DFT results

formula; space group; system; theory; remark; result
ScInN2; R-3m; -; PET-OMat-S (machine-learned potential); without LO-TO splitting; highest zone-center phonon frequency 545 cm-1
cubic K2AuBi; F-43m; -; DFT-r2SCAN; -; volume 29 Å³/atom
tetragonal CrPO5; P4/n; -; DFT-PBEsol; -; calculated band gap 1.1 eV
tetragonal CdHgSnSe4; I-4; -; PBE0; -; calculated band gap 1.8 eV
hexagonal RbFeCl3; P6_3/mmc; (0001) in-plane biaxial strain of +1%; DFT (LDA); -; net magnetic moment 0.8 μB/atom
trigonal Ga4TeSe2S; P3m1; -; DFT (LDA); -; mean electron effective mass 0.09 m_e
trigonal ZrTiS2Se2; P3m1; (0001) in-plane biaxial strain of -4.5%; PBE+D3(BJ)-ATM; -; "energy relative to the unstrained cell 38.81 meV/atom; mean in-plane stress, positive in tension -6.884 GPa"
HfZrC2; R-3m; -; optB88-vdW; -; density of states within about 0.2 eV of the Fermi level 0.146 states/eV per atom